Formula & Space group & System & Functional & Result \\
\hline
Pb3Ti2O7 & I4/mmm, tetragonal & on the lattice of Pb3Zr2O7 & DFT-PBEsol & electron band mass 0.83 m_e \\
Ag2CuAl & P3m1, trigonal & +1.6% uniaxial strain along [11-20], other dimensions held & PET-MAD-S 1.6 (machine-learned potential) & strain energy 1.830 meV atom⁻¹; tension-positive uniaxial stress 2.249 GPa \\